First-principles data

| formula | symmetry | system | method | result |
|---|---|---|---|---|
| NbZrO4 | P-4m2 | -1.5% biaxial strain in the (110) plane, other dimensions held | DFT (PBEsol) | computed band gap E_g 0.00 eV |
| rhombohedral NbSi4C5 | #160 | - | PET-OMat-S (machine-learned potential) | c44 46.60 GPa; Poisson's ratio (Voigt–Reuss–Hill average) 0.287; longitudinal acoustic velocity (polycrystalline average) 9.151 km/s; aggregate shear-wave velocity V_S 4.998 km/s; Debye temperature (elastic) 740.3 K |